compound, space group, method, formation energy [eV per atom]
La4PdAg3, "Pmm2, #25", HSE06, -0.43
Pd3Al, Fm-3m, RPA@r²SCAN, -0.61
Ni3AuS, "Pm-3m, #221", r²SCAN, -0.01
GeAs4S7, "P-3m1, #164", LDA, -0.25
LaOs2Ge2, "I4/mmm, #139", MACE-MPA-0 (machine-learned potential), -0.43
CdHgSe2, Imma, r²SCAN, -0.39
Fe7Pt3PdNi3, P4mm, PBEsol, -0.08
Sr2CoAl, R3m, r²SCAN, 0.05